Calculated properties

Task: estimate the PBE result for cubic CLa<sub>6</sub>Mg<sub>15</sub>Mn<sub>8</sub> (Fm-3m).
Answer: energy of formation 0.18 eV/atom